Simulation summary

At the PBE0-D3(BJ)//ωB97X-D3(BJ) level, the gas-phase dissociative ionization e⁻ + MoOCl(NEt2) → MoO(NEt2) + Cl⁺ + 2 e⁻ (remark: not checked against measurements; a ground state's spin is unsure) shows a thermochemical threshold Eth(0 K) of 17.40 eV.

According to r²SCAN+rVV10 with HSE06 band edges, an interstitial Au atom (Auᵢ) in α-GeTe (space group #160) (at Δμ(Au) = 0 eV vs. the element) (remark: a lower state may be missing; not checked against measurements) has an energy of formation for net charge +1 with the electron chemical potential at the VBM of 0.99 eV and a formation energy with the Fermi level at midgap of 1.35 eV.

At the G0W0@r²SCAN + r²SCAN relaxation energies level, C on Y's site in cubic Y2O3 (space group Ia-3) (on the 24d site with 6 O neighbours at a mean 2.28 Å) (remark: a charge may not be stable; the host's gap may be too narrow; not converged with the cell's size; not checked against measurements) shows a double acceptor level (1-/2-) above Ev of 5.64 eV.

According to r²SCAN on HSE06 geometries, an interstitial Ag atom (Agᵢ) in alpha-quartz SiO₂ (space group #154) (charge +2, spin 1/2, about C2 symmetry, nucleus: Ag with 6 O at 2.06 to 2.50 Å, part of the defect and with the most spin) (remark: transition-metal guests' couplings missed their lab check; the orbital term is left out, and may be large) has an isotropic component of the silver-107 hyperfine tensor of -21.8 MHz and a b(¹⁰⁷Ag) (A∥ = a + 2b) of -33.4 MHz.

At the DFT (r2SCAN) level, an O atom (bonded to 1 In, 1 Ga and 1 Zn; to 1 In, 1 Ga and 2 Zn without the defect; 1.62 Å from the defect) at interstitial H (charge -1; as a hydroxyl; nearest metals Zn at 2.4 Å, Zn at 2.4 Å, Zn at 2.6 Å, Ga at 2.7 Å and Ga at 2.8 Å) in amorphous In-Ga-Zn oxide (In:Ga:Zn = 1:3:6) (remark: not checked against measurements; a learned potential made the glass; metals trap two of the electrons, and in HSE06 such forms are almost never as stable as charge +1; includes a lasting rearrangement of the glass; without the cell's charged background, about 0.2 eV higher per unit of positive charge; with the core hole its sign may differ) shows an initial-state chemical shift of the O 1s binding energy from its mean in the defect-free film of 0.04 eV and an initial-state O 1s core-level shift (CLS) from the same atom's binding energy in the pristine structure of -0.52 eV.

According to ωB97M-V//r²SCAN+rVV10, benzene adsorbed on bare Ge(100), with buckled dimers (p(2×2)) (adsorbed without dissociation, 0.78/nm²) (remark: the same calculation in r2SCAN+rVV10 missed its lab check) has an adsorption energy (negative if bound) of -0.87 eV.

According to B2GP-PLYP-D3(BJ)//ωB97X-D3(BJ), gaseous GeF(dmamp) (name: (1-dimethylamino-2-methyl-2-propoxo)fluorogermanium) (remark: not checked against measurements; the ion is at best metastable) has a vertical detachment energy of the rearranged negative ion of 0.81 eV.

According to transition-state theory on r²SCAN+rVV10, the reaction CHO2* + H2 → HCOOH + H* at a full inhibitor layer of HCOOH (bound by HCOOH → CHO2* + ½ H2; 6.7 per nm²) on pristine Cu(111) (1.48 nm² supercell, gas pressure 10 Pa) (remark: this method missed its lab check on layers' densities and losses) has a log10 k in s⁻¹ for the product desorption step at 250 °C of 7.4 and a log10 of the reactive sticking coefficient at 250 °C of -6.8.

At the DFT (r2SCAN) level, an O atom (bonded to 1 In, 1 Ga and 1 Zn; 3.55 Å from the defect) at an O vacancy (charge 0; the missing O was bonded to 1 In, 1 Ga and 2 Zn; nearest metals In at 1.5 Å, Ga at 1.8 Å, Zn at 2.2 Å, Zn at 2.7 Å and Ga at 3.5 Å) in a-InGaZnO₄ obtained at a quenching rate of 3 K ps⁻¹ (remark: not checked against measurements; a learned potential made the glass; includes a lasting rearrangement of the glass; with the core hole its sign may differ) shows an initial-state chemical shift of the O 1s binding energy from its mean in the defect-free film of -0.42 eV and an initial-state O 1s core-level shift (CLS) from the same atom's binding energy in the pristine structure of 0.02 eV.

At the DFT (r2SCAN) level, an In atom (neighbours O at 2.10, 2.12, 2.17 and 2.33 Å; H at 1.85 Å; nearest metal In at 3.04 Å; 1.85 Å from the defect) at an O vacancy holding one H (charge +1; as H on metal; the missing O was bonded to 1 In and 3 Zn; nearest metals Zn at 2.0 Å, In at 2.1 Å, Zn at 2.4 Å, Zn at 2.5 Å and Zn at 3.4 Å) in amorphous 3:1:2 indium-gallium-zinc oxide (remark: such values missed their lab check, which had only other elements; a learned potential made the glass) shows a ¹¹⁵In C_Q of 189 MHz and an EFG asymmetry parameter η of 0.45.

According to LAK on r²SCAN geometries, an O atom (bonded to 1 Ga and 2 Zn at 1.79 to 1.95 Å) in amorphous 1:1:4 indium-gallium-zinc oxide (defect-free, melt-quenched sample 4) (remark: such values missed their lab check; a learned potential made the glass; the sign means little, as η is near 1) has a C_Q (e²qQ/h) of ¹⁷O of 3.51 MHz.

At the hybrid DFT (HSE06) level, a vacancy on the O sublattice next to a vacancy on the O sublattice (VO–VO) in hexagonal La₂O₃ (space group #164) (charge -2, spin 1, on the O site with 6 La at a mean 2.73 Å and the O site with 4 La at a mean 2.39 Å, about Cs symmetry, nucleus: La with 6 O at 2.34 to 2.73 Å, 6.73 Å from the atom with the most spin, mean of 2 alike) (remark: hardly checked against measurements for such a metal; the orbital term is left out, and may be large; the isotropic part lacks core polarization) shows a smallest-magnitude principal value of the ¹³⁹La hyperfine tensor of 11.9 MHz, a middle eigenvalue of the ¹³⁹La hyperfine interaction tensor (ordered by absolute value) of 12.2 MHz and an eigenvalue of the ¹³⁹La hyperfine interaction tensor with the largest absolute value of 15.1 MHz.

According to ωB97M(2)//PBE0-D3(BJ), the gas-phase reaction CH3CHNCH3 → CH3CHN + CH3 has a molar enthalpy of reaction at 298 K of 316.4 kJ/mol.

According to transition-state theory on optB88-vdW//r²SCAN+rVV10, tricarbonyl(2,3-dimethylbutadiene)ruthenium adsorbed on a full inhibitor layer of butanethiol (bound by BuSH → C4H9S* + ½ H2; 5.6 per nm²), less one molecule per cell, on pristine (100) surface of TiN (1.78 nm² supercell) (remark: not checked against measurements; its electronic state is in doubt; the reference layer relaxed to a lower form; with estimated vibrations) has a log10 of the molecular desorption rate constant in s⁻¹ at 150 °C of 12.1.

At the PBE0-D3(BJ)/SMD//B3LYP-D4 level, the aqueous cleavage of the Si-O bond of Si(OH)3-OSO2OH (a cluster model of SiO2 in sulfuric acid) by OH⁻ (3 additional explicit H₂O, etchant at 1 mol L⁻¹, alternative pathway (associative) rather than the lowest found) (remark: this method missed its lab check) shows an activation free energy at 25 °C (largest rise from the reactants or any earlier minimum) of 48.0 kJ/mol.

According to RPBE//rev-vdW-DF2, dissociation of adsorbed CHNH into HCN* and H* on Si-terminated TaSi₂(101̄2) (remark: not checked against measurements) has a reaction energy relative to isolated adsorbed species, without coadsorbate interactions of 0.02 eV.